tetragonal PbTiO3 (P4mm), Pt on Ti's site / DFT (r2SCAN) / shortest Pt–O separation, defect charge -4: 2.01 Å / magnitude of the Pt displacement from its lattice site for defect charge -4: 1.14 Å